H2O on α-cristobalite SiO2 (101) with 4.9 CH3 groups bonded to Si per square nanometre, molecularly adsorbed at 0.61 per nm² / ωB97M-V//r2SCAN+rVV10 (remark: not checked against measurements) / energy of adsorption, negative when adsorption is favorable -0.37 eV
XeF2 on a-Al2O3 with 7.2 F per nm², molecularly adsorbed at 0.90 per nm² / ωB97M-V//r2SCAN+rVV10 (remark: not checked against measurements; one small patch, and a learned potential made the glass; the surface is metastable, as it has a lower form; at best metastable, as a reacted form is lower in r2SCAN+rVV10) / energy of adsorption, negative when adsorption is favorable -1.46 eV
pyridine adsorbed on Si(111), with one CH3 on each top Si atom, coverage 0.87 per nm², intact / HSE06-D3//r2SCAN+rVV10 (remark: not checked against measurements) / energy of adsorption, negative when adsorption is favorable -0.35 eV
N2H4 on NH-terminated θ-TaN(0001), a complete NH layer occupying the next N sites, molecularly adsorbed at 1.12 per nm² / rev-vdW-DF2 (remark: not checked against measurements; an idealized termination) / energy of adsorption, negative when adsorption is favorable -0.31 eV
EtOH adsorbed on fluorinated monoclinic HfO2(-111), with 18.3 F per nm², molecularly adsorbed at 0.76 per nm² / RPA@PBEsol//r2SCAN+rVV10 (remark: not checked against measurements; the surface is metastable, as it has a lower form; a bond of the surface opens) / energy of adsorption, negative when adsorption is favorable -1.35 eV
atomic F adsorbed on hydroxylated anatase TiO2(001), with 4.7 terminal OH per nm², adsorbate density 0.78 nm^-2 / rev-vdW-DF2//r2SCAN+rVV10 (remark: not checked against measurements; the real surface's reconstruction is left out) / energy of adsorption, negative when adsorption is favorable -2.06 eV / energy of adsorption from half an isolated F2 molecule -0.89 eV
InCl3(ads) on Si0.5Ge0.5(100)-(2×1)-H, with two H per dimer, one on each atom, molecularly adsorbed at 0.82 per nm² / HSE06-D3//r2SCAN+rVV10 (remark: not checked against measurements; one random arrangement of the alloy; counts from the monomer, though the vapour can be largely dimers; at best metastable, as a reacted form is lower in r2SCAN+rVV10) / energy of adsorption, negative when adsorption is favorable -0.99 eV
SiMe4 adsorbed on hydroxylated hexagonal La2O3(0001), with 10.0 OH per nm², molecularly adsorbed at 0.83 per nm² / RPBE-D3//r2SCAN+rVV10 (remark: not checked against measurements; one of several forms of this termination; the surface is metastable, as it has a lower form) / energy of adsorption, negative when adsorption is favorable -0.58 eV
SiMe3(OH) adsorbed on hydroxylated monoclinic ZrO2(-111), with 4.5 bridging OH per nm², molecularly adsorbed at 0.75 per nm² / ωB97M-V//r2SCAN+rVV10 (remark: not checked against measurements; at best metastable, as a reacted form is lower in r2SCAN+rVV10; a bond of the surface opens) / energy of adsorption, negative when adsorption is favorable -1.46 eV
Mo(N(CH3)2)4 adsorbed on Mo(110) precovered with 4.6 NH per nm², simulation cell of 1.75 nm² in the surface plane / RPBE//rev-vdW-DF2 (remark: the same calculation in rev-vdW-DF2 missed its lab check on clean surfaces) / Ead (negative = bound) 0.49 eV
EtSH adsorbed on amorphous Si3N4 with 4.3 NH2 and 4.3 NH per nm², coverage 0.86 per nm², intact / CCSD(T)-corrected RPA+rSE//r2SCAN+rVV10 (remark: not checked against measurements; one small patch, and a learned potential made the glass; the surface is metastable, as it has a lower form) / energy of adsorption, negative when adsorption is favorable -0.56 eV
Ru(10-15) with adsorbed C2H4 / optB88-vdW//rev-vdW-DF2 (remark: the same calculation in rev-vdW-DF2 missed its lab check) / Ead (negative = bound) -1.71 eV / formation energy referenced to gas-phase CH4 and H2 0.61 eV
HCl on Ge(100)-(2×1) with each dimer atom capped by a single H, molecularly adsorbed at 0.78 per nm² / r2SCAN+rVV10 (remark: not checked against measurements) / energy of adsorption, negative when adsorption is favorable -0.20 eV
butanal adsorbed on bare Co(0001), molecularly adsorbed at 1.19 per nm² / rev-vdW-DF2 (remark: the same calculation in r2SCAN+rVV10 missed its lab check) / energy of adsorption, negative when adsorption is favorable -1.06 eV
SiFI3 on the mixed silicon/titanium-terminated Ti5Si3 (0001) surface / RPBE//rev-vdW-DF2 (remark: the same calculation in rev-vdW-DF2 missed its lab check; some starts fell apart, so it may be short-lived) / Ead (negative = bound) -0.51 eV / E_f (vs. HF(g), SiH4(g), HI(g), H2(g)) -3.32 eV
Al(CH3)BrCl on the mixed aluminum/scandium-terminated Al3Sc (111) surface / r2SCAN+rVV10//rev-vdW-DF2 (remark: the same calculation in rev-vdW-DF2 missed its lab check; some starts fell apart, so it may be short-lived) / Ead (negative = bound) -1.92 eV / formation energy w.r.t. Al(s) + HBr(g) + CH4(g) + HCl(g) + H2(g) -3.47 eV
TaCl5 on an a-InGaZnO4 surface with an OH density of 6.9 nm⁻², molecularly adsorbed at 0.86 per nm² / rev-vdW-DF2//r2SCAN+rVV10 (remark: not checked against measurements; one small patch, and a learned potential made the glass; the surface is metastable, as it has a lower form; at best metastable, as a reacted form is lower in r2SCAN+rVV10; a bond of the surface opens) / energy of adsorption, negative when adsorption is favorable -2.36 eV
H2O adsorbed at the bare (100) facet of TiC, molecularly adsorbed at 0.82 per nm² / r2SCAN+rVV10 (remark: this method missed its lab check) / energy of adsorption, negative when adsorption is favorable -0.71 eV